Calculated properties

formula	space group	case	experiment	theory	result
GeTa4C4Sn	Imm2	-	-	PBEsol	D_calc 10.02 g/cc; average distance from each atom to its closest neighbor 2.120 angstrom; unit cell dimension a 3.349 angstrom; unit-cell parameter b 3.406 angstrom; lattice parameter c 27.99 angstrom; mean first-shell distance at the Ta site 2.059 angstrom
rock-salt CdTe	Fm-3m	-	CdTe (F-43m): density = 5.854 g/cm³ (given as specific gravity)	rev-vdW-DF2	D_calc 7.107 g/cc; average distance from each atom to its closest neighbor 3.038 angstrom; unit cell dimension a 6.076 angstrom; average of the 3 shortest interatomic distances from the Cd site 3.038 angstrom
Ba8P4OH2	I4/mmm	-	-	PBEsol	D_calc 4.811 g/cc; average distance from each atom to its closest neighbor 2.758 angstrom; unit cell dimension a 4.966 angstrom; lattice parameter c 34.72 angstrom; mean first-shell distance at the P site 3.532 angstrom
Cu5As	R32	-	-	PBEsol	D_calc 8.868 g/cc; average distance from each atom to its closest neighbor 2.561 angstrom; unit cell dimension a 4.518 angstrom; lattice parameter c 12.48 angstrom; average of the 12 shortest interatomic distances from the Cu site 2.588 angstrom
ScB2N3	R32	-	-	rVV10	D_calc 2.717 g/cc; average distance from each atom to its closest neighbor 1.562 angstrom; unit cell dimension a 4.610 angstrom; lattice parameter c 21.64 angstrom; average of the 3 shortest interatomic distances from the Sc site 1.942 angstrom
TaVO5	Cmcm	-	-	PBE	D_calc 4.509 g/cc; average distance from each atom to its closest neighbor 1.827 angstrom; unit cell dimension a 7.080 angstrom; unit-cell parameter b 9.067 angstrom; lattice parameter c 7.156 angstrom; average of the 5 shortest interatomic distances from the V site 1.795 angstrom
Cs2Rb2NI	Pm	-	-	PBEsol	D_calc 3.031 g/cc; average distance from each atom to its closest neighbor 2.875 angstrom; unit cell dimension a 8.073 angstrom; unit-cell parameter b 5.700 angstrom; lattice parameter c 14.17 angstrom; conventional unit cell angle β 104.0 degrees
galena (lead sulfide)	-	uniaxial strain ∥ [001]: +1.2%	unstrained PbS (cubic, Fm-3m): density = 7.5 g/cm³	PBEsol	D_calc 7.649 g/cc; average distance from each atom to its closest neighbor 2.949 angstrom; shortest bond length from Pb to its first coordination sphere 2.949 angstrom; maximum first-shell Pb–neighbour separation r_max 2.987 angstrom; average transverse strain -0.113 %